tetragonal (P42/nmc) Hf0.5Zr0.5O2 with Y on 6.25% of the cation sites and compensating vacancies on 1.56% of the O sites, clamped to the polar phase's (111) plane at +2% biaxial strain, in its own lowest orientation, one quasi-random Hf15Zr15Y2O63 cell by r2SCAN+rVV10 (remark: the tetragonal cell is distorted, and is tetragonal only on average) → effective coordination number of Y 7.3, mean bond length of Y 2.322 Å, effective coordination number of Hf 6.3, mean bond length of Hf 2.126 Å, effective coordination number of Zr 6.5, mean bond length of Zr 2.151 Å
sublimation Ga2(C7H17N2)2H4(s) → Ga2(C7H17N2)2H4(g) (C7H17N2 has SMILES CN(C)CC(C)(C)C[NH-]), molecular crystal in the P21/c structure, primitive cell of 2 formula units by r2SCAN+rVV10//rev-vdW-DF2 (remark: the same calculation in rev-vdW-DF2 missed its lab check on differences between like compounds) → static sublimation energy (no vibrations) 140.2 kJ/mol, sublimation enthalpy at 298 K (estimated as the static energy minus 2RT) 135.3 kJ/mol
ordered Hf0.5Zr0.5O2 in P-1, point defect W_Hf, alloy with an ordered atomic arrangement by r²SCAN (remark: the spin is unsure) → unpaired electrons (charge +2) 0.0, unpaired electrons (charge +1) 1, unpaired electrons (charge 0) 2, unpaired electrons (charge -1) 1, unpaired electrons (charge -2) 0.0, local moment on the W atom (charge +1, in its PAW sphere) 0.83 μB
NaCl-type AlN with Cr substituting 4.17% of the cations, fully relaxed Al46Cr2N48 supercell, one special quasi-random structure by r2SCAN+rVV10 → volume per cation site 16.49 Å³, net spin moment of the cell (from a start with parallel spins) 6 μB
amorphous SiO2 with 4.1 OH per nm², reaction Ru(tmm)(CO)3 → Ru(tmm)(CO)2* + CO (Ru(tmm)(CO)3 = tricarbonyl(trimethylenemethane)ruthenium) at a full inhibitor layer of butyltrihydroxysilane (bound by Si(nBu)(OH)3 + H* → SiC4H11O2* + H2O; 2.8 per nm²), 1.45 nm² cell by ωB97M-V//r2SCAN+rVV10 (remark: not checked against measurements; from a constrained structure, not a true saddle; one patch of a glass that a learned potential made; the slab has a lower form) → transition-state energy (relative to the separated reactants) 2.19 eV, activation barrier (from the adsorbed state) 2.96 eV, shift of the transition-state energy by the inhibitor (inhibited less uninhibited surface, each at its best site) 1.36 eV
W(110) (clean surface), C atom (in C6H5CoO; bonded to O and Co, and to 3 W of the surface) of reacted CoCp(CO)2 (split into C6H5CoO (on W) and CO (on W)), coverage 0.88 × 10¹⁴ cm⁻² by r2SCAN on r2SCAN+rVV10 geometries (remark: other products may be lower) → Bader charge of C (ground state) -0.28 e, Bader charge of C (with the core hole, counting its charge) -0.77 e, adsorbate's gain of Bader electrons with the core hole (which overstates the charge transfer) 1.05
Ni-doped Σ5 (310)[001] symmetric tilt grain boundary in fcc Rh, substituted for Rh, areal solute concentration 1.09 atoms/nm² by r2SCAN + Landauer transport (remark: this method missed its lab check on pure metals' clean boundaries; what a magnetic solute adds depends strongly on the functional; the functionals differ on the solute's moment; may not be converged) → specific resistance of one spin channel alone (spin up) 1.05 fΩ m², specific resistance of one spin channel alone (spin down) 1.04 fΩ m²
otherwise hydrogen-terminated Si(110) surface, reaction CH3* + H* → CH4(g) (recombinative desorption) at two top atoms that surface each other across a trough (Ge-CH3 and Ge-H), cell cross-section 1.25 nm² parallel to the surface by rev-vdW-DF2//r2SCAN+rVV10 (remark: not checked against measurements; a state with two lone dangling bonds may have a lower, spin-polarized form) → reaction energy (to the separated products) 1.20 eV, reaction energy (to the adsorbed products, before desorption) 1.10 eV, desorption energy of the gaseous product 0.10 eV
NH2/NH-terminated β-Si3N4(0001) with 6.0 NH2 nm⁻² and 6.0 NH nm⁻², F atom (in F5W; bonded to W; F-W 1.92 Å) of the adsorbed product of the step N-H* + WF6 → N-WF5* + HF, coverage 0.67 × 10¹⁴ cm⁻² by r2SCAN on r2SCAN+rVV10 geometries (remark: the product may have lower forms; less sure, as electrons probably drifted into a level that the hole pulls down) → Bader charge of F (with the core hole, counting its charge) 0.04 e, adsorbate's gain of Bader electrons with the core hole (which overstates the charge transfer) 0.36
bimolecular oxidative-addition reaction between Ru(CH2CHCH2)2(g) and H2(g) producing RuH2(CH2CHCH2)2(g) by PW6B95-D3(BJ)//ωB97X-D3(BJ) (remark: the same calculation in ωB97M-V missed its lab check on transition metals' reaction enthalpies) → reaction enthalpy at 298 K -81.5 kJ/mol
amorphous Ga-Zn mixed oxide with a molar Ga-to-Zn ratio of 5:1, O atom (bonded to 3 Ga; 4.00 Å from the defect) at interstitial H (charge -1; as H on metal; nearest metals Ga at 1.6 Å, Ga at 2.4 Å, Ga at 2.9 Å, Ga at 3.0 Å and Zn at 3.1 Å) by HSE06 on r2SCAN geometries (remark: such values missed their lab check; a learned potential made the glass; usually not the lowest form at this charge; the sign means little, as η is near 1) → quadrupole coupling C_Q of ¹⁷O -5.07 MHz
Ge, diffusion of interstitial Pt, path: the lowest for long-range travel, charge 0 by GGA-PBEsol → migration barrier 0.36 eV
gas-phase ion-pair formation e⁻ + SiMe2F → SiMe2⁺ + F⁻ + e⁻ by B2GP-PLYP-D3(BJ)//ωB97X-D3(BJ) (remark: not checked against measurements) → thermochemical threshold energy at 0 K 9.83 eV
cleavage of hydrogen from surface-bound CH2CH, with CH2C and H both staying adsorbed, on Al3Ta(110) terminated by aluminum by rev-vdW-DF2 (remark: this method missed its lab check) → activation barrier from the adsorbed reactant 0.75 eV
Al3Pd2 in P-3m1, Al excess of 0.2 at.% by PBEsol + dilute-defect thermodynamics (remark: the same calculation in r2SCAN missed its lab check on diffusion in compounds; a lower path may exist) → effective activation energy at 300 °C of diffusion by the Al antisite-vacancy pair, formation plus migration (in the basal plane) 2.14 eV, effective activation energy at 300 °C of diffusion by the Pd antisite-vacancy pair, formation plus migration (in the basal plane) 6.25 eV, effective activation energy at 300 °C of diffusion by the divacancy, formation plus migration (in the basal plane) 3.85 eV
gaseous NCl, name: nitrogen monochloride by binary-encounter-Bethe (BEB) theory on Hartree-Fock orbitals with an ωB97M-V threshold (remark: not checked against measurements) → electron-impact ionization rate coefficient (Maxwellian electrons, kT = 2 eV) 6.6e-17 m³/s, electron-impact ionization rate coefficient (Maxwellian electrons, kT = 3 eV) 6.5e-16 m³/s, electron-impact ionization rate coefficient (Maxwellian electrons, kT = 5 eV) 4.9e-15 m³/s, electron-impact ionization rate coefficient (Maxwellian electrons, kT = 10 eV) 2.8e-14 m³/s